{"formula": "KLi2Cu3As2", "sg": "R-3m", "xc": "r2SCAN", "density [g/cm³]": 4.12, "E_hull (compound itself excluded from the hull) [meV/atom]": 38, "cohesive energy per atom [eV/atom]": 3.10}
{"formula": "Ti7Ta8PtC16", "sg": "P-1", "case": "(1-31) surface", "xc": "r2SCAN", "E_surf [J/m2]": 1.5}
{"formula": "LaPd4Si2", "sg": "P42/mnm", "xc": "r2SCAN", "net spin moment [μB per atom]": 0.0}
{"formula": "Cu3NbTe4", "sg": "I-42m", "xc": "r2SCAN", "net spin moment [μB per atom]": 0.0}
{"formula": "Y3ReC3(001)", "sg": "Cmcm", "xc": "r²SCAN+rVV10", "WF [eV]": 3.5}
{"formula": "SrCaGe", "sg": "Pnma", "xc": "HSE06", "net spin moment [μB per atom]": 0.0}
{"formula": "VZn2", "sg": "I4/mmm", "xc": "r2SCAN", "bulk modulus [GPa]": 111}
{"formula": "Sc2CuSb4", "sg": "P-4m2", "xc": "r2SCAN", "net spin moment [μB per atom]": 0.0}
{"formula": "Mn3Al4", "sg": "Immm", "xc": "r2SCAN", "E_f [eV/atom]": -0.2}
{"formula": "Sc3Ir4Zn", "sg": "P4/mmm", "xc": "LDA", "atomic volume [Å^3/atom]": 15}
{"formula": "Sr2ZnAl3", "sg": "Cm", "xc": "r2SCAN", "net spin moment [μB per atom]": 0.0}
{"formula": "MgZrNiZn3", "sg": "R3m", "xc": "r2SCAN", "elastic shear modulus [GPa]": 45.1, "Young's modulus E [GPa]": 119}
{"formula": "LaSm3Fe4O12(12-1)", "sg": "Pm", "xc": "r²SCAN+U", "E_surf [J/m2]": 1.3}
{"formula": "β-CdP2", "xc": "the study of doping limits (r²SCAN, against HSE06's band edges)", "depth of the n-type pinning level below the bottom of the conduction band [eV]": -0.02, "p-type pinning level E_pin − E_VBM [eV]": -0.33}
{"formula": "Mg2Te3O8", "sg": "C2/c", "xc": "G0W0 with spin-orbit coupling", "calculated E_gap [eV]": 5.6}
{"formula": "ZnSb4(NH3)6S7", "sg": "P-1", "case": "(010) surface", "xc": "r²SCAN+rVV10", "semi-local DFT electron affinity (EA) [eV]": 3.51, "semilocal ionisation potential IP = E_vac − EV [eV]": 5.56}